r2SCAN+rVV10 run on clean AlAs(001)-c(4×4)β, reaction As4(g) → As4* (adsorption of a growth species), 1.28 nm² cell (remark: not checked against measurements) finished: adsorption energy (negative if bound) = -0.58 eV
RPBE run on C substituting for Si at the coincidence interface of Si-terminated NiSi2(111) with N-terminated TiN(111), one solute atom per 0.88 nm², matched at 7:12 surface cells, rotated by 10.9°, TiN strained by -2.8% and -2.8% (remark: not checked against measurements; an idealized interface, with no sites tried inside the TiN; the solute relaxes over 1 Å off that site) finished: segregation energy from its most stable form, off the lattice sites beside an empty Si site, in bulk NiSi2 (negative if bound) (most stable site) = -1.38 eV
rev-vdW-DF2 run on HBr adsorbed on bare TiC(100), coverage 0.82 per nm², intact (remark: the same calculation in r2SCAN+rVV10 missed its lab check; at best metastable, as a reacted form is lower in r2SCAN+rVV10) finished: adsorption energy (negative if bound) = -0.29 eV
optB88-vdW//rev-vdW-DF2 run on CHCC adsorbed on Al/Cu-terminated η2-CuAl(001) (axes b < c < a) (remark: the same calculation in rev-vdW-DF2 missed its lab check) finished: formation energy (against CH4(g) and H2(g)) = 4.71 eV
RPBE run on Mo substituting for Si at the coincidence interface of Si-terminated CoSi2(111) with β-Si3N4(0001), one solute atom per 0.49 nm², matched at 4:1 surface cells, rotated by 0°, Si3N4 strained by -1.2% and -1.2% (remark: not checked against measurements; an idealized interface, with no sites tried inside the Si3N4; depends on the coverage, as the cell is narrow) finished: segregation energy from a substitutional site in bulk CoSi2 (negative if bound) (most stable site) = -0.10 eV
HSE06 on r2SCAN geometries run on AlSb (aluminium antimonide) (space group F-43m), knocked-on aluminum atom, bonded to 4 Sb, 144-atom cell at 0 K, kicked along [-1 1 0.2], 43° from pointing at a bonded neighbour, on a line that passes 0.6 Å from the Al atom 4.3 Å ahead, one trajectory after a recoil of 9.95 eV (remark: not checked against measurements) finished: potential energy over the perfect crystal's (at the trajectory's highest frame) = 8.70 eV
transition-state theory with Eckart tunneling on r2SCAN-D4//ωB97X-D3(BJ) run on HfCl4 + (CH3)3CNH2 → Hf((CH3)3CNH)Cl3 + HCl (protonolysis, gas phase) (remark: the same calculation in ωB97M-V missed its lab check on rates) finished: log10 of the rate constant in cm³ molecule⁻¹ s⁻¹ (100 °C, high-pressure limit) = -22.2, log10 of the rate constant in cm³ molecule⁻¹ s⁻¹ (200 °C, high-pressure limit) = -20.6, log10 of the rate constant in cm³ molecule⁻¹ s⁻¹ (300 °C, high-pressure limit) = -19.6, log10 of the rate constant in cm³ molecule⁻¹ s⁻¹ (400 °C, high-pressure limit) = -18.8
GGA-PBEsol run on Cu (copper) (space group Fm-3m), atomic silicon adsorbed on the (111) surface, unreconstructed, with the B step (close-packed, with a triangular microfacet), on the vicinal (332) surface with terraces 11.7 Å wide, one Si per 7.6 Å of step, with Si in the terrace's middle, in an fcc hollow, bonded to 3 Cu of the terrace (remark: converged only to about 0.04 eV) finished: change in the work function from the clean surface's = 0.05 eV
HSE06 hybrid DFT run on 3C-carborundum, vanadium at the silicon position, net spin 1 μB at charge 0 and 2 μB at charge -1 (remark: such barriers missed their lab check, and real ones can be far lower) finished: classical capture barrier from the configuration-coordinate curves (electron capture at charge 0) = 0.03 eV, Marcus capture barrier (electron capture at charge 0) = 0.03 eV, Marcus capture barrier (hole capture at charge -1) = 1.98 eV
HSE06 hybrid DFT run on interstitial H near the HfSiO4/Si(001) interface, 0.2 Å into the amorphous HfSiO4 from interface 1, the upper (001) face of Si against HfSiO4, bonded to 1 Si at charge +1, bonded to 1 Si at charge -1 (remark: one site in one model; its rebonding leaves an atom further out short of a bond; not converged with the cell's size; its depth differs with its charge; this method missed its lab check) finished: effective correlation energy U (charge 0) = -1.57 eV
RPBE on r2SCAN geometries run on (100)-oriented Si slab with a 2×1 reconstruction and every dimer atom singly terminated by F, one impact of a neutral 50 eV Ar atom, incident at 75° from the normal, on a line that passes 0.63 Å from F 1.5 Å above the top and 1.83 Å from F 1.5 Å above the top, slab at 0 K, at the moment of the greatest force on the projectile (remark: not checked against measurements; one trajectory, not a mean) finished: potential energy (relative to the slab at rest and the projectile far away) = 13.84 eV
PBEsol on HSE06 geometries run on cubic yttrium(III) oxide (space group Ia-3), chlorine at the oxygen position (Cl_O), charge 0, spin 1/2, about C1 symmetry, nucleus: Cl with 4 Y at 2.53 to 2.75 Å and 1 O at 2.89 Å, part of the defect, 2.64 Å from the atom with the most spin finished: quadrupole coupling eQVzz/h of ³⁵Cl = -5.51 MHz, net spin on the atom (in its Voronoi cell) = 0.010 electrons
RPBE//rev-vdW-DF2 run on decomposition of surface-bound SiCl3F to surface-bound SiCl2F and Cl on Si-terminated ZrSi2(021) (c < a < b) (remark: DFT didn't follow the whole path; the reactant is unbound in this method, so this means little) finished: activation barrier from the adsorbed reactant = 0.64 eV
rev-vdW-DF2 run on reaction HfCp2N* → HfCpN* + (Cp)* on Hf/N-terminated HfN(100) finished: Hf-C distance in the transition state (breaking bond) = 3.08 Å, magnitude of the transition state's imaginary frequency (rigid slab) = 92 cm-1, net Bader charge on the adsorbate in the transition state = -1.24 e, zero-point correction to the forward barrier = 0.02 eV
r2SCAN+rVV10 run on m-HfO2(-111) fluorinated to 18.3 F per nm², ligand transfer F* + Si(CH3)3(NMe2) → NMe2* + SiF(CH3)3, which hands NMe2 to a top Hf atom (originally bonded to 5 F and 3 O), 1.31 nm² cell (remark: this method missed its lab check on barriers; a lower path may exist; the starting site has a lower form; the surface is metastable, as it has a lower form) finished: activation barrier (from the adsorbed state) = 1.18 eV, transition-state energy (relative to the separated reactants) = 0.53 eV, reverse barrier (from the adsorbed products) = 0.79 eV, overall barrier (largest rise from any state to a later one, desorption included) = 1.18 eV
optB88-vdW//rev-vdW-DF2 run on reaction Ta((CH3)3CN)(N(CH3)2)(NH)* + H* → Ta((CH3)3CN)(NH)* + HN(CH3)2* on N-terminated ε-TaN(10-11) (remark: this method puts whole depositions too far uphill) finished: reaction energy (each species adsorbed separately) = 1.18 eV